{"compound": "GeSiO4", "space_group": "P-421m", "system": "(001) surface, 5.6 Å film", "method": "PBEsol", "mean distance to the nearest neighbour [Å]": 1.702, "distance between the film's outermost nuclei [Å]": 5.775, "shortest distance between two atoms [Å]": 1.680}
{"compound": "CdS", "system": "(11-20) thin film, ~8 Å thick, outermost S replaced by Se", "method": "PBE", "mean distance to the nearest neighbour [Å]": 2.554, "height between the outermost atoms [Å]": 6.954, "distance from a replaced site to the nearest atom of the rest of the film [Å]": 2.589}
{"compound": "NaAlSi (100) surface", "space_group": "P4/nmm, No. 129", "system": "12.3 Å slab", "method": "PBEsol", "mean distance to the nearest neighbour [Å]": 2.701, "distance between the film's outermost nuclei [Å]": 10.30, "shortest distance between two atoms [Å]": 2.439}
{"compound": "ordered Si1.5Ge0.5C (100) surface", "space_group": "Imm2, No. 44", "system": "6.5 Å slab", "method": "PBE", "mean distance to the nearest neighbour [Å]": 1.937, "distance between the film's outermost nuclei [Å]": 6.125, "shortest distance between two atoms [Å]": 1.812}
{"compound": "hexagonal LuSi2 (11-20) surface", "system": "4.1 Å slab", "method": "PBE", "mean distance to the nearest neighbour [Å]": 2.620, "distance between the film's outermost nuclei [Å]": 2.209, "shortest distance between two atoms [Å]": 2.441}
{"compound": "PdNiSi", "space_group": "Amm2", "system": "(010) surface, 11.2 Å film", "method": "PBEsol", "mean distance to the nearest neighbour [Å]": 2.319, "distance between the film's outermost nuclei [Å]": 9.265, "shortest distance between two atoms [Å]": 2.231}
{"compound": "ordered ZrSi0.5Ge0.5 (100) surface", "space_group": "Pmn2_1, No. 31", "system": "5.7 Å slab", "method": "PBEsol", "mean distance to the nearest neighbour [Å]": 2.578, "distance between the film's outermost nuclei [Å]": 4.074, "shortest distance between two atoms [Å]": 2.459}
{"compound": "wurtzite MgSe", "space_group": "P63mc", "system": "(11-20) surface, 8.4 Å film", "method": "PBEsol", "mean distance to the nearest neighbour [Å]": 2.516, "distance between the film's outermost nuclei [Å]": 6.671, "shortest distance between two atoms [Å]": 2.493}
{"compound": "ordered Mg0.5Zn0.5O (110) surface", "space_group": "P4/mmm, No. 123", "system": "8.4 Å slab", "method": "LDA", "mean distance to the nearest neighbour [Å]": 2.086, "distance between the film's outermost nuclei [Å]": 6.401, "shortest distance between two atoms [Å]": 2.071}
{"compound": "WMo5 (100) surface", "space_group": "C2/m, No. 12", "system": "15.4 Å slab", "method": "r²SCAN", "mean distance to the nearest neighbour [Å]": 2.637, "distance between the film's outermost nuclei [Å]": 13.82, "shortest distance between two atoms [Å]": 2.506}
{"compound": "gamma-TiCu (001) surface", "space_group": "P4/nmm, No. 129", "system": "17.8 Å slab", "method": "PBE", "mean distance to the nearest neighbour [Å]": 2.603, "distance between the film's outermost nuclei [Å]": 15.93, "shortest distance between two atoms [Å]": 2.571}
{"compound": "ordered Mg0.8Cd0.2S (11-20) surface", "space_group": "R3m, No. 160", "system": "4.1 Å slab", "method": "PBE", "mean distance to the nearest neighbour [Å]": 2.384, "distance between the film's outermost nuclei [Å]": 2.556, "shortest distance between two atoms [Å]": 2.372}
{"compound": "ordered Hf0.5Ti0.5Se2", "space_group": "C2/m, No. 12", "system": "freestanding sheet, 1L", "method": "r²SCAN+D3(BJ)", "mean distance to the nearest neighbour [Å]": 2.589, "height between the outermost atoms [Å]": 3.115, "lattice constant a [Å]": 3.662, "lattice constant b [Å]": 6.336}
{"compound": "CuAuSn (001) surface", "space_group": "I4/mmm, No. 139", "system": "6.5 Å slab", "method": "PBE", "mean distance to the nearest neighbour [Å]": 2.744, "distance between the film's outermost nuclei [Å]": 3.909, "shortest distance between two atoms [Å]": 2.687}
{"compound": "M-YNbO4 (010) surface", "system": "11.1 Å slab", "method": "PBE", "mean distance to the nearest neighbour [Å]": 1.938, "distance between the film's outermost nuclei [Å]": 10.24, "shortest distance between two atoms [Å]": 1.846}
{"compound": "Ti2NbN3 (10-10) surface", "space_group": "P-3m1, No. 164", "system": "7.8 Å slab", "method": "PBEsol", "mean distance to the nearest neighbour [Å]": 2.008, "distance between the film's outermost nuclei [Å]": 6.729, "shortest distance between two atoms [Å]": 1.915}